We ran DFT (r2SCAN) on amorphous SnO₂ with one added Ni atom (E_F at midgap) (remark: not checked against measurements; a learned potential made the glass) and found that its most stable charge state is 3 e.
When O interstitial at the vacancy-type Frank partial in Si (Fd3̄m, cubic) (Burgers vector 1/3⟨111⟩, line along ⟨110⟩, fault plane (111), core structure: 5/7 ring, with every atom fourfold, one defect per 15.4 Å of line) is calculated with HSE06 on r²SCAN geometries (remark: not checked against measurements), the most stable charge state (at the core, Fermi level at mid-gap) is 0.00 e and the most stable charge state (in the bulk, Fermi level at mid-gap) is 0.00 e.
We ran HSE06 on r²SCAN geometries on Al-site Ti at an a+c mixed threading dislocation (TMD) in AlN (P6₃mc, hexagonal) (b = (1/3)⟨11-23⟩, u = [0001], gliding on (11̄00), lowest-energy core of those found, linear defect density 1/(10.0 Å)) (remark: not checked against measurements) and found that its most stable charge state (at the core, Fermi level at mid-gap) is 1 e, its most stable charge state (in the bulk, Fermi level at mid-gap) is 1 e, its transition level above the bulk valence band (+1/0, at the core) is 3.14 eV, its transition level above the bulk valence band (0/-1, at the core) is 3.55 eV, its transition level above the bulk valence band (-1/-2, at the core) is 4.05 eV and its transition level above the bulk valence band (+1/0, in the bulk) is 3.54 eV.
When an extra Ni atom in porous organosilicate glass (SiCOH) with two methyl groups to three Si (Fermi level at mid-gap) is calculated with DD-PBE0 on r²SCAN geometries (remark: not checked against measurements; the glass is a bond-switching model; a higher charge may be more stable), the most stable charge state is 1 e.
We ran DD-PBE0 on r²SCAN geometries on an extra Cr atom in hydrogenated amorphous silicon nitride (SiN:H) with 20% H (Fermi level at mid-gap) (remark: not checked against measurements; the glass is a bond-switching model; no lower charge was tried; the guest binds to a flaw of the glass in some cells) and found that its most stable charge state is 0.00 e.
When amorphous Na₂Si₂O₅ with one added Rh atom (E_F at midgap) is calculated with DD-PBE0 on r²SCAN geometries (remark: not checked against measurements; a learned potential made the glass), the most stable charge state is 2 e.
We ran PBEsol on r²SCAN geometries on amorphous CaMgSi₂O₆ with one added Rh atom (E_F at midgap) (remark: not checked against measurements; a learned potential made the glass; this method may prefer other sites) and found that its most stable charge state is 1 e.
We ran HSE06 on r²SCAN geometries on Nb_Si at the C-core 90° Shockley partial in the basal plane of SiC (P6₃mc, hexagonal) (4H polytype, Burgers vector 1/3⟨1-100⟩, line along ⟨11-20⟩, glide plane (0001), core structure: glide set, with the double-period reconstruction, one defect per 12.3 Å of line) (remark: not checked against measurements) and found that its most stable charge state (at the core, Fermi level at mid-gap) is -1 e, its most stable charge state (in the bulk, Fermi level at mid-gap) is 1 e, its transition level above the bulk valence band (+1/-1, at the core) is 1.47 eV, its transition level above the bulk valence band (+1/0, in the bulk) is 2.09 eV and its transition level above the bulk valence band (0/-1, in the bulk) is 2.82 eV.
When C on an interstitial site at the Shockley partial with a 90° angle between Burgers vector and dislocation line in Ge (Fd3̄m, cubic) (Burgers vector 1/6⟨112⟩, line along ⟨110⟩, glide plane (111), core structure: glide set, with the double-period reconstruction, one defect per 16.1 Å of line) is calculated with HSE06 on r²SCAN geometries (remark: not checked against measurements; an electronic state is unsure), the most stable charge state (at the core, Fermi level at mid-gap) is 0.00 e, the most stable charge state (in the bulk, Fermi level at mid-gap) is 0.00 e, the transition level above the bulk valence band (+1/0, in the bulk) is 0.32 eV and the transition level above the bulk valence band (0/-1, in the bulk) is 0.70 eV.
When an extra W atom in amorphous HfAl2O5 (Fermi level at mid-gap) is calculated with DFT (r2SCAN) (remark: not checked against measurements; a learned potential made the glass; a higher charge may be more stable), the most stable charge state is 4 e.
We ran PBEsol on r²SCAN geometries on an extra Au atom in amorphous HfO2 (Fermi level at mid-gap) (remark: not checked against measurements; a learned potential made the glass; this method may prefer other sites) and found that its most stable charge state is 1 e.